DFT results

## Si(100)-(2×1):Br with one Br per dimer Si atom, one impact of a neutral 25 eV Ar atom, incident along the normal, on a line that passes 0.93 Å from Br 2.1 Å above the top and 0.70 Å from Si at the top, slab at 0 K, depths below the host's highest atom, negative above it
r2SCAN molecular dynamics results
remark: one trajectory, not a mean
PE gain (t = 1.2 fs): -0.01 eV
PE gain (t = 7.1 fs): 0.04 eV
PE gain (t = 13 fs): 0.73 eV
PE gain (t = 19.2 fs): 4.79 eV
PE gain (t = 26.8 fs): 13.16 eV
PE gain (t = 28.6 fs): 12.42 eV

## clean W(100) surface, one impact of a neutral 8 eV He atom, incidence along the surface normal, impact parameter 0.53 Å with respect to first-layer W and 1.73 Å with respect to W at 1.5 Å depth, surface temperature 0 K, depth counted downward from the top host atom
r2SCAN molecular dynamics results
remark: one trajectory, not a mean
PE gain (t = 20.3 fs): 0.80 eV
PE gain (t = 23.9 fs): 0.46 eV
PE gain (t = 27.4 fs): 0.24 eV
PE gain (t = 30.8 fs): 0.15 eV
PE gain (t = 34.2 fs): 0.13 eV
PE gain (t = 76.1 fs): 0.33 eV

## bare Pt(111), one impact of a neutral 14.3 eV Xe atom, incident at 45° from the normal, on a line that passes 1.31 Å from Pt at the top and 1.61 Å from Pt at the top, slab at 0 K, depths below the host's highest atom, negative above it
r2SCAN molecular dynamics results
remark: one trajectory, not a mean
PE gain (t = 1.3 fs): -0.07 eV
PE gain (t = 16.5 fs): -0.11 eV
PE gain (t = 30.6 fs): -0.12 eV
PE gain (t = 44.7 fs): 0.01 eV
PE gain (t = 59 fs): 0.66 eV
PE gain (t = 73.9 fs): 2.25 eV

## α-cristobalite SiO2(101) with 4.9 F per nm², recoil ejection of O from the surface, kick 50° from the outward normal at a random open azimuth to the O atom, which has 2 O-Si bonds to the surface and lies 1.42 Å below the highest atom, 1.63 nm² cell at 0 K, one trajectory after a recoil of 14.05 eV
r2SCAN molecular dynamics results
PE gain (t = 6.75 fs): 4.64 eV
PE gain (t = 14.6 fs): 8.01 eV
PE gain (t = 27.37 fs): 9.68 eV
PE gain (t = 48.18 fs): 11.41 eV
PE gain (t = 79.83 fs): 12.36 eV
PE gain (t = 109.83 fs): 12.56 eV